DFT results

gaseous ZnH(OSiMe3), name: hydrido(trimethylsiloxo)zinc | binary-encounter-Bethe (BEB) theory on Hartree-Fock orbitals with an ωB97M-V threshold (remark: not checked against measurements) | maximum total electron ionization cross section σ_max: 16.5 Å² | electron energy at the peak of the ionisation cross section: 76 eV
gaseous CuI, name: copper monoiodide | ωB97M-V without VV10//ωB97X-D3(BJ) | dipole moment: 4.72 D
rs-MgO, (111) film clamped to the lattice of NbN, space group R-3m, pseudocubic axes a ≤ b ≤ c | r2SCAN+rVV10 (remark: not checked against measurements; from finite fields, so perhaps 2-3% low) | ε_∞,aa: 3.00 | high-frequency relative permittivity ε_∞ in the b direction: 3.00 | optical dielectric constant along the c axis: 3.00
polar orthorhombic (Pca21) HfO2 with Gd on 6.25% of the cation sites and Ta on 6.25% of the cation sites, unstressed, a single quasi-random Hf28Gd2Ta2O64 supercell, uniform P reversal in which polar and spacer layers trade places | PBEsol (remark: the same calculation in r2SCAN+rVV10 missed its lab check; another path to the same state is lower; real films switch at far lower fields) | intrinsic E_c from the steepest slope of the path (forward): 14.2 MV/cm | intrinsic E_c from the steepest slope of the path (backward): 14.6 MV/cm
AlN(10-10), with one NH2 on each top Al and one H on each top N, band of the bend of NH bonded to Al and Hf (mixed with the rock of NH2 bonded to Al; the lower in wavenumber of 2 such; one mode per cell) at the reacting site after the step N-H* + Hf(NMe2)4 → N-Hf(NMe2)3* + HNMe2, 0.9 nm² cell | PBEsol (remark: the product may have lower forms) | vibrational frequency in the harmonic approximation: 673 cm-1
gaseous Zn(dmae)2⁻, doublet, anion of: bis(2-dimethylaminoethoxo)zinc | ωB97X-D3(BJ) (remark: the ion is at best metastable) | zero-point vibrational energy: 7.831 eV
low-density amorphous InGaZnO4 (4.75 g/cm³), O atom (bonded to 1 In and 2 Ga; 3.26 Å from the defect) at an O vacancy (charge +2; the missing O was bonded to 1 In, 1 Ga and 1 Zn; nearest metals Zn at 2.0 Å, In at 2.3 Å, Ga at 2.9 Å, Zn at 3.2 Å and Ga at 3.3 Å) | r2SCAN (remark: not checked against measurements; a learned potential made the glass; without the cell's charged background, about 0.2 eV higher per unit of positive charge; with the core hole its sign may differ) | initial-state O 1s core-level binding energy shift relative to the O average in the defect-free film: 0.42 eV | initial-state O 1s core-level shift (CLS) from the same atom's binding energy in the pristine structure: 0.21 eV
bixbyite In2O3 (Ia-3), In-site Ga complexed with a H interstitial defect, charge +1, C1 symmetry, local vibrational mode: the 2nd highest of 4, a bend or wag of H across its bond to O | r2SCAN | vibrational frequency in the harmonic approximation: 1022 cm-1 | ω_harm (defect H → D): 747 cm-1 | harmonic vibrational frequency with ¹⁸O substituted for ¹⁶O at an O site 0.98 Å from the defect H atom: 1020 cm-1
klockmannite CuSe (P63/mmc), r2SCAN structure | HSE06 | areal ballistic conductance for transport normal to the (0001) plane: 0.140 ×10¹⁵ S/m² | areal ballistic conductance for transport normal to the (10-10) plane: 0.370 ×10¹⁵ S/m² | areal ballistic conductance for transport normal to the (11-20) plane: 0.375 ×10¹⁵ S/m² | areal ballistic conductance for transport normal to the (10-11) plane: 0.364 ×10¹⁵ S/m²
aqueous-phase [CrO(O2)2(H2O)], roughly pentagonal pyramidal, singlet, ligand bound by 4 O; ligand, in any protonation state: peroxide | ωB97M-V/SMD//B3LYP-D4 with no outer waters | lowest Wiberg bond order from Cr to the ligand's O: 0.71 | highest Wiberg bond order from Cr to the ligand's O: 0.77 | Cr–oxo Wiberg bond index: 2.05 | WBI for the Cr–O_water bond: 0.30
InAs (F-43m), Se on As's site at the intrinsic stacking fault on (111), charge +1, relative to its site in the bulk on the polar fault's lower-energy side | PBEsol on rescaled r2SCAN geometries (VASP) (remark: not checked against measurements; uncertain by about 0.005 eV from the potential step across the fault) | site energy E_site in hexagonal (ABA) stacking at a distance of 0.4 Å from the central plane of the fault in the anion-face direction: 0.000 eV | site energy ΔE in a hexagonal (h) stacking environment, 3.1 Å from the centre of the planar defect towards the cation-terminated face: -0.007 eV
Al (Fm-3m), substitutional Ga dopant | PBEsol + defect scattering theory | residual resistivity increase per at.% of defects, dilute limit: 0.208 μΩ cm per at.%